| Formula | System | Functional | Mg Bader charge [e] | sum of the Bader charges of the ligands [e] | Outward atomic displacement of Mg [Å] | Shortest surface bond of the Mg atom [Å] | Number of remaining Mg–surface bonds |
|---|---|---|---|---|---|---|---|
| adsorbate-free MgO(100) | top Mg atom (originally bonded to 5 O) carrying 1 HCOO (the surface has 1 H on its O atoms), 1.41 nm^2 surface supercell | r2SCAN+rVV10 | 1.75 | -0.90 | 0.16 | 2.01 | 5 |